Computed values

NaCuFeTeSe (P3m1); SOGGA (remark: doubtful: it includes the strain energy of another functional's geometry); ΔEf -0.24 eV/atom
C2H6Zn (P21/c, monoclinic); PET-MAD-S 1.6+D3(BJ) (machine-learned potential); ΔEf -0.05 eV/atom
V3CrC4 (P4/mmm); LDA (remark: doubtful: it includes the strain energy of another functional's geometry); ΔEf -0.37 eV/atom
Co2Mn2Ni5 (C2/m, monoclinic); PBEsol; ΔEf 0.02 eV/atom